HISS run on In on Al's site near the interface of Al2O3 on As-terminated In0.5Ga0.5As(001), a-Al2O3, 5.1 Å from interface 1 = upper As-terminated In0.5Ga0.5As(001) surface in contact with Al2O3, 5×O coordination (remark: one site in one model; shallow levels aren't counted) finished: stable charge across the gap of In0.5Ga0.5As = 0.00 e